compound & system & theory & remark & shortest adsorbate-to-substrate C–Sc bond distance [Å] & longest intra-adsorbate Sc-C bond length [Å] & largest C-C bond length inside the adsorbate [Å] \\
\hline
ScCp3 adsorbed on Al/Sc-terminated Al3Sc(111) precovered with 3.4 C2H5 per nm² & lateral cell area: 2.03 nm² & rev-vdW-DF2 & the layer rearranges into a higher form than its reference, and a lower one may exist & 2.53 & 2.52 & 1.45 \\